First-principles data

crystal  case  theory  remark  result
aqueous oxidation of the Si-H bond of SiH-H on an edge of a ten-atom cage cut from silicon and capped with H, as on a (100) face (a cluster model of silicon) by peracetic acid  +3 explicit H2O, 1 M etchant, 1-step oxidation, alternative to the lowest route found  ωB97M-V/C-PCM//B3LYP-D4  this method missed its lab check; probably too high, as this functional overestimates saddles with a long O-O bond  Gibbs energy barrier at 25 °C (largest rise from the reactants or any minimum reached first) 157.7 kJ/mol
aqueous oxidation of the Si-H bond of Si(OSiH3)3-H (a cluster model of silicon's native oxide) by ClO⁻  multistep oxidation in 1 M etchant with 3 extra explicit solvent waters  ωB97M-V/C-PCM//B3LYP-D4  this method missed its lab check  Gibbs energy barrier at 25 °C (largest rise from the reactants or any minimum reached first) 68.8 kJ/mol; log10 of the Eyring rate per bond in s⁻¹ (25 °C, 1 mol/L of etchant) 0.7
aqueous cleavage of the Si-Si bond of SiF-Si across the dimer of a nine-atom cage cut from Si(100) and capped with H (a cluster model of silicon) by HF  3 additional explicit water molecules, 1 M etchant, associative mechanism  r2SCAN-D4/SMD//B3LYP-D4  this method missed its lab check  Gibbs energy barrier at 25 °C (largest rise from the reactants or any minimum reached first) 69.9 kJ/mol; log10 of the Eyring rate per bond in s⁻¹ (25 °C, 1 mol/L of etchant) 0.5
the aqueous cleavage of the Si-N bond of Si(NH2)2(OH)-NHSiH3 (a cluster model of silicon nitride) by OH⁻ with N(CH3)4⁺  3 further explicit waters, etchant at 1 mol/L, its parts already together, an alternative to the lowest path found, associative path  LC-ωPBE-D3(BJ)/SMD//B3LYP-D4  this method missed its lab check; ωB97M-V's Si-N barriers are far below those from measured etch rates  Gibbs energy barrier at 25 °C (largest rise from the reactants or any minimum reached first) 64.0 kJ/mol